Calculated properties

rev-vdW-DF2 predicts that the reaction SiHBr3* → SiHBr2* + Br* on Si-terminated TiSi(210) (axes b < c < a) (remark: this method missed its lab check; it probably has a faster way to split) has an E_a from the adsorbed reactant of 0.13 eV and an apparent activation barrier, referenced to the gas-phase reactant of -1.67 eV.
rev-vdW-DF2 predicts that c-[CCHCHCHCH]* → CHCHCHCCH* on Ru(10-11) (remark: this method missed its lab check) has an E_a from the adsorbed reactant of 0.46 eV.
optB88-vdW//rev-vdW-DF2 predicts that the reaction SiHI3* → SiHI2* + I* on Si-terminated hexagonal MoSi2(10-11) (remark: the same calculation in rev-vdW-DF2 missed its lab check; the saddle is mainly another motion than the bond's breaking; further bonds break past the saddle) has an E_a from the adsorbed reactant of 0.19 eV and an apparent activation barrier, referenced to the gas-phase reactant of -0.64 eV.
RPBE//rev-vdW-DF2 predicts that Al(C2H5)(CH3)* dissociation to Al(C2H5)* + CH3* on Al3Ta(110)-Al (remark: the saddle has no imaginary mode on a rigid slab) has an E_a from the adsorbed reactant of 0.32 eV.
rev-vdW-DF2 gives SiHCH3* dissociation into CH3* and SiH* on Cu(111) (remark: this method missed its lab check) an E_a from the adsorbed reactant of 1.20 eV.
r²SCAN+rVV10//rev-vdW-DF2 predicts that the reaction AlH2F* → AlH2* + F* on Al-terminated γ-TiAl(110) (remark: the same calculation in rev-vdW-DF2 missed its lab check; a bond is so stretched that an adsorbate may be little more than its pieces; the slab's lower magnetic state isn't used) has an E_a from the adsorbed reactant of 0.68 eV.
optB88-vdW//rev-vdW-DF2 predicts that CCHCHC(C)O* dissociation into CHCHC* and CCO* on Rh(211) (remark: the same calculation in rev-vdW-DF2 missed its lab check) has an E_a from the adsorbed reactant of 1.04 eV.
rev-vdW-DF2 gives the reaction cyclo[C(CHCH3)CHCHCHCH]* → cyclo[C(CHCH3)CCHCHCH]* + H* on Ni/Si-terminated NiSi(111) (remark: this method missed its lab check; the surface itself rearranges) an E_a from the adsorbed reactant of 1.60 eV and an apparent activation barrier, referenced to the gas-phase reactant of -0.78 eV.
r²SCAN+rVV10//rev-vdW-DF2 predicts that the decomposition of surface-bound CHCCHCHCHO to surface-bound CHCCHCHCO and hydrogen adatom on Mo(110) (remark: the same calculation in rev-vdW-DF2 missed its lab check) has an E_a from the adsorbed reactant of 0.28 eV and an apparent activation barrier, referenced to the gas-phase reactant of -6.51 eV.
r²SCAN+rVV10//rev-vdW-DF2 gives the reaction SiBrI2* → SiI2* + Br* on Si/Ti-terminated C54-TiSi2(131) (axes a < b < c) (remark: the same calculation in rev-vdW-DF2 missed its lab check) an E_a from the adsorbed reactant of 0.18 eV.
optB88-vdW//rev-vdW-DF2 gives IrF6(a) → IrF5(a) + F(a) on the Ir(111) surface with a preadsorbed silicon density of 7.8 atoms/nm² (1.03 nm² cell) (remark: the same calculation in rev-vdW-DF2 missed its lab check on clean surfaces' barriers; the surface itself rearranges; an adsorbed state may be short-lived; it may split as it lands; further bonds break past the saddle; the top lies below the separated reactants or products) an E_a from the adsorbed reactant of -0.01 eV.
rev-vdW-DF2 predicts that CH3NCCH2(a) → CH2CNCH2(a) + H(a) on the Al-terminated (100) face of RuAl (remark: this method missed its lab check; the barrier may be too low, as DFT didn't follow the whole path) has an E_a from the adsorbed reactant of 1.06 eV and an apparent activation barrier, referenced to the gas-phase reactant of -1.43 eV.
optB88-vdW//rev-vdW-DF2 gives the reaction Al(CH3CH(CH2)CH3)2(CH2CHCH2)* → Al(CH3CH(CH2)CH3)2* + CH2CHCH2* on Al/Ni-terminated NiAl(110) (remark: the same calculation in rev-vdW-DF2 missed its lab check) an E_a from the adsorbed reactant of 0.10 eV and an apparent activation barrier, referenced to the gas-phase reactant of -1.45 eV.
optB88-vdW//rev-vdW-DF2 gives the reaction Ti(CH3CH(CH3)O)4(NH3)* → Ti(CH3CH(CH3)O)4(NH2)* + H* on N/Ti-terminated TiN(100) (remark: the same calculation in rev-vdW-DF2 missed its lab check; the barrier may be too low, as DFT didn't follow the whole path) an E_a from the adsorbed reactant of 2.40 eV.
r²SCAN+rVV10//rev-vdW-DF2 predicts that the reaction of adsorbed Mo(NH)Br2 to form adsorbed Mo(HBr)NBr at the molybdenum/nitrogen-terminated (001) face of beta-phase Mo2N (remark: the same calculation in rev-vdW-DF2 missed its lab check) has an E_a from the adsorbed reactant of 2.63 eV.
optB88-vdW//rev-vdW-DF2 gives SiH3OC(CH3)(CHC(CH3)(O))* → acac* + SiH3* on Co/Si-terminated CoSi2(110) (acac: acetylacetonate) (remark: the same calculation in rev-vdW-DF2 missed its lab check; a lower, chelated state may have been missed; it probably has a faster way to split) an E_a from the adsorbed reactant of 0.97 eV.
RPBE//rev-vdW-DF2 predicts that the reaction Pt(CH3)2(cod)* → Pt(CH3)(cod)* + CH3* on Si-terminated PtSi(011) (axes b < a < c) (cod: 1,5-cyclooctadiene) (remark: it probably has a faster way to split; DFT didn't follow the whole path) has an E_a from the adsorbed reactant of 0.42 eV and an apparent activation barrier, referenced to the gas-phase reactant of 0.20 eV.
optB88-vdW//rev-vdW-DF2 predicts that decomposition of surface-bound cyclo[CH(SiI)CHCHCHCH] to surface cyclopentadienyl and surface SiI on NbSi2(10-12) terminated by Si (remark: the same calculation in rev-vdW-DF2 missed its lab check; the barrier may be too low, as DFT didn't follow the whole path) has an E_a from the adsorbed reactant of 0.48 eV.
optB88-vdW//rev-vdW-DF2 predicts that the reaction AlH(EtCp)* → AlH* + (EtCp)* on Al/Ir-terminated IrAl(110) (remark: the same calculation in rev-vdW-DF2 missed its lab check) has an E_a from the adsorbed reactant of 0.34 eV.
r²SCAN+rVV10//rev-vdW-DF2 predicts that cleavage of CHC* into CH* and adsorbed carbon on θ-CuAl2(001) terminated by Al (remark: the same calculation in rev-vdW-DF2 missed its lab check; the surface itself rearranges) has an E_a from the adsorbed reactant of 0.90 eV.
rev-vdW-DF2 predicts that the reaction NH3(a) → NH2(a) + H(a) on RhSi(011) in the MnP structure with Si termination (axes b < a < c) (remark: this method missed its lab check) has an E_a from the adsorbed reactant of 0.83 eV and an apparent activation barrier, referenced to the gas-phase reactant of -0.34 eV.
rev-vdW-DF2 gives the reaction Ti(cyclo[CCHCHCHCH])Cl3* → TiCl3* + cyclo[CCHCHCHCH]* on Al-terminated Al3Ti(110) (remark: this method missed its lab check) an E_a from the adsorbed reactant of 0.67 eV.
rev-vdW-DF2 gives MoF3(a) → MoF2(a) + F(a) on the Si-terminated (110) face of Mo3Si (remark: this method missed its lab check; further bonds break past the saddle) an E_a from the adsorbed reactant of 0.08 eV.
rev-vdW-DF2 gives CCHNCC* dissociation into CCHNC* and C* on Ni(111) (remark: this method missed its lab check) an E_a from the adsorbed reactant of 1.31 eV.